Task: estimate the r²SCAN+rVV10 result for Ag₂ZrF₇ (No. 63).
Answer: net magnetic moment μ 0.00 Bohr magnetons per atom

Task: estimate the r²SCAN result for pyrochlore Bi₂Sn₂O₇ (No. 227).
Answer: bulk modulus B0 175 GPa

Q: What does RPA, on RPBE's structures give for the (111) surface of SrNiAl2 (Cmcm)?
A: The RPA adsorption energy of CO is -0.93 eV.

Q: What does r²SCAN give for the (101̄7) Sb₃AsTe₆ surface (No. 160)?
A: The E_surf is 0.21 J/m^2.

Task: estimate the r²SCAN result for the (112̄6) Li₂ZrTeO₆ surface (No. 146).
Answer: E_surf 1.43 J/m^2

Task: estimate the r²SCAN+rVV10 result for ZrGeSb (No. 129).
Answer: calculated Eg 0.00 eV

Task: estimate the r²SCAN result for the (100) Zr₃InN surface (No. 221).
Answer: E_surf 1.45 J/m^2

Q: What does rev-vdW-DF2 give for AcAlO₃ (No. 221)?
A: The net magnetic moment μ is 0.00 Bohr magnetons per atom.